Within r2SCAN+rVV10, Ge<sub>6</sub>Te<sub>20</sub>Se<sub>74</sub> glass (remark: a learned potential made the glass) is found to have a density ρ of 4.628 g/cc, an elastic modulus of 14.7 GPa, an average number of nearest neighbors per atom of 2.16, an average bond length of 2.464 Å and a formation energy of 0.0461 eV/atom. amorphous Sn50Al40Ge10 oxide was studied in r2SCAN+rVV10 (remark: a learned potential made the glass), where its density ρ equals 5.361 g/cc, its elastic modulus equals 132 GPa, its mean coordination of the cations equals 5.35, its average bond length equals 1.961 Å and its formation energy equals -2.26 eV/atom. Within r2SCAN, amorphous Co62Y22P16 (remark: a learned potential made the glass) is found to have a density ρ of 6.747 g/cc, an average number of nearest neighbors per atom of 11.6, an average bond length of 2.721 Å and a formation energy of -0.341 eV/atom. Ge<sub>32</sub>Te<sub>52</sub>S<sub>16</sub> glass was studied in r2SCAN+rVV10 (remark: a learned potential made the glass), where its density ρ equals 4.908 g/cc, its elastic modulus equals 22.9 GPa, its average number of nearest neighbors per atom equals 2.65, its average bond length equals 2.556 Å and its formation energy equals -0.0201 eV/atom. As<sub>47</sub>S<sub>53</sub> glass was studied in a learned potential, where its density ρ equals 3.148 g/cc, its number density n equals 36.32 atoms/nm³ and its average number of nearest neighbors per atom equals 2.473. Fe<sub>60</sub>Co<sub>26</sub>Nb<sub>14</sub> glass was studied in r2SCAN (remark: a learned potential made the glass), where its density ρ equals 8.169 g/cc, its average number of nearest neighbors per atom equals 12.7, its average bond length equals 2.631 Å and its formation energy equals 0.0988 eV/atom. Within r2SCAN, Mo<sub>68</sub>Ta<sub>26</sub>Si<sub>6</sub> glass (remark: a learned potential made the glass) is found to have a density ρ of 11.47 g/cc, an average number of nearest neighbors per atom of 12.9, an average bond length of 2.906 Å and a formation energy of 0.149 eV/atom. Within r2SCAN, Fe<sub>74</sub>Co<sub>10</sub>B<sub>16</sub> glass (remark: a learned potential made the glass) is found to have a density ρ of 7.533 g/cc, an average number of nearest neighbors per atom of 12.3, an average bond length of 2.492 Å and a formation energy of 0.0357 eV/atom. Within r2SCAN+rVV10, Ga<sub>17</sub>Ge<sub>6</sub>Sb<sub>27</sub>Te<sub>50</sub> glass (remark: a learned potential made the glass) is found to have a density ρ of 5.663 g/cc, an elastic modulus of 27.0 GPa, an average number of nearest neighbors per atom of 2.99, an average bond length of 2.764 Å and a formation energy of -0.0920 eV/atom. Within r2SCAN+rVV10, 64.3HfO<sub>2</sub>·19Lu<sub>2</sub>O<sub>3</sub>·16.7SiO<sub>2</sub> glass (remark: a learned potential made the glass) is found to have a density ρ of 8.449 g/cc, an elastic modulus of 120 GPa, a mean coordination of the cations of 5.97, an average bond length of 2.109 Å and a formation energy of -3.63 eV/atom. Within r2SCAN, Fe<sub>65</sub>Co<sub>24</sub>B<sub>11</sub> glass (remark: a learned potential made the glass) is found to have a density ρ of 7.750 g/cc, an average number of nearest neighbors per atom of 12.4, an average bond length of 2.511 Å and a formation energy of 0.0487 eV/atom. Within r2SCAN+rVV10, amorphous In95W5 oxide (remark: a learned potential made the glass) is found to have a density ρ of 6.982 g/cc, an elastic modulus of 107 GPa, a mean coordination of the cations of 5.64, an average bond length of 2.146 Å and a formation energy of -1.82 eV/atom. Si<sub>0.56</sub>Y<sub>0.44</sub>O<sub>1.599</sub>N<sub>0.12</sub> glass was studied in a learned potential, where its density ρ equals 3.712 g/cc, its number density n equals 74.05 atoms/nm³ and its average cation CN equals 5.143. Within r2SCAN+rVV10, amorphous Hf95Al5 oxynitride with 15% N (remark: a learned potential made the glass) is found to have a density ρ of 9.470 g/cc, an elastic modulus of 154 GPa, a mean coordination of the cations of 6.20, an average bond length of 2.100 Å and a formation energy of -3.38 eV/atom. Within r2SCAN+rVV10, Si<sub>0.71</sub>Y<sub>0.29</sub>O<sub>0.554</sub>N<sub>0.867</sub> glass (remark: a learned potential made the glass) is found to have a density ρ of 3.708 g/cc, an elastic modulus of 160 GPa, a mean coordination of the cations of 4.69, an average bond length of 1.970 Å and a formation energy of -2.03 eV/atom. amorphous Sb46S54 was studied in r2SCAN+rVV10 (remark: a learned potential made the glass), where its density ρ equals 4.273 g/cc, its elastic modulus equals 20.2 GPa, its average number of nearest neighbors per atom equals 2.51, its average bond length equals 2.543 Å and its formation energy equals -0.166 eV/atom. Within r2SCAN+rVV10, Ge<sub>27</sub>Sb<sub>24</sub>Se<sub>49</sub> glass (remark: a learned potential made the glass) is found to have a density ρ of 5.016 g/cc, an elastic modulus of 26.0 GPa, an average number of nearest neighbors per atom of 2.85, an average bond length of 2.558 Å and a formation energy of -0.115 eV/atom. Within r2SCAN+rVV10, amorphous Hf59Al41 oxynitride with 25% N (remark: a learned potential made the glass) is found to have a density ρ of 7.499 g/cc, an elastic modulus of 158 GPa, a mean coordination of the cations of 5.38, an average bond length of 2.027 Å and a formation energy of -2.98 eV/atom. Within r2SCAN+rVV10, 62.9SiO<sub>2</sub>·25.8B<sub>2</sub>O<sub>3</sub>·11.3ZrO<sub>2</sub> glass (remark: a learned potential made the glass) is found to have a density ρ of 2.344 g/cc, an elastic modulus of 42.5 GPa, a mean coordination of the cations of 3.70, an average bond length of 1.584 Å and a formation energy of -2.85 eV/atom. Within r2SCAN+rVV10, Ge<sub>39</sub>Te<sub>50</sub>Se<sub>11</sub> glass (remark: a learned potential made the glass) is found to have a density ρ of 5.280 g/cc, an elastic modulus of 23.1 GPa, an average number of nearest neighbors per atom of 2.80, an average bond length of 2.631 Å and a formation energy of 0.0144 eV/atom. amorphous Al28Sr27Hf23Nb22 oxide was studied in r2SCAN+rVV10 (remark: a learned potential made the glass), where its density ρ equals 5.312 g/cc, its elastic modulus equals 91.6 GPa, its mean coordination of the cations equals 5.76, its average bond length equals 2.165 Å and its formation energy equals -3.31 eV/atom. Within r2SCAN+rVV10, amorphous Si52Al34B14 oxynitride with 5% N (remark: a learned potential made the glass) is found to have a density ρ of 2.381 g/cc, an elastic modulus of 80.7 GPa, a mean coordination of the cations of 3.95, an average bond length of 1.659 Å and a formation energy of -2.85 eV/atom. Within a learned potential, As<sub>60</sub>Te<sub>40</sub> glass is found to have a density ρ of 5.211 g/cc, a number density n of 32.69 atoms/nm³ and an average number of nearest neighbors per atom of 2.695. amorphous Si63Sr27P10 oxide was studied in r2SCAN+rVV10 (remark: a learned potential made the glass), where its density ρ equals 2.956 g/cc, its elastic modulus equals 58.9 GPa, its mean coordination of the cations equals 4.81, its average bond length equals 2.002 Å and its formation energy equals -3.04 eV/atom.